First-principles data

Within PBE+D3(BJ), antifluorite Rb2S (P = 1 GPa) (remark: without LO-TO splitting) is found to have a highest zone-center phonon frequency of 163 cm-1.